Calculated properties

2H-CuInO2 in P63/mmc; MACE-MPA-0 (machine-learned potential); bulk modulus 109 GPa